DFT results

When Hg₃MgSO₃ [P3m1] is calculated with GGA-PBEsol (remark: doubtful: the cell and its end members may not have kept one structure), the ΔH_mix relative to MgHg₃O₄ (P3m1) and MgHg₃S₄ (P3m1) is 139.8 meV per atom.